Calculated properties

r2SCAN+rVV10 run on GaN (wurtzite), Ca content 8.33% and Ti content 8.33% of cation sites, (0001) film at 0% biaxial strain, one quasi-random Ga40Ca4Ti4N48 cell finished: effective coordination number of N = 3.8, mean bond length of N = 1.954 Å
r2SCAN+rVV10 run on B1-phase AlN with Ga occupying 16.7% and Y occupying 16.7% of cation sites, stress-free, one quasi-random Al32Ga8Y8N48 cell finished: effective coordination number of N = 5.4, mean bond length of N = 2.089 Å